{"compound": "cubic nickel (111)/hexagonal technetium (0001)", "method": "r2SCAN+rVV10", "W_sep [J/m2]": 4.55, "closest atomic contact across the interface [Å]": 2.42, "contact potential difference Φ(film) − Φ(substrate) [eV]": 0.390}
{"compound": "rhombohedral potassium nitrate (11-20)/rhombohedral alumina (0001) heterojunction", "method": "r2SCAN+rVV10 with HSE06 band edges", "valence band lineup (film measured from the substrate) [eV]": -0.758, "conduction band lineup (film measured from the substrate) [eV]": -3.90}
{"compound": "orthorhombic HfGeTe4 (010)/orthorhombic Bi2TeO6 (010)", "method": "r2SCAN+rVV10", "W_sep [J/m2]": 0.195, "closest atomic contact across the interface [Å]": 2.11, "interfacial dipole shift [eV]": -0.535}
{"compound": "cubic silver (110)/orthorhombic As2SO6 (001)", "method": "r2SCAN+rVV10", "closest atomic contact across the interface [Å]": 2.38, "interfacial dipole shift [eV]": 0.420}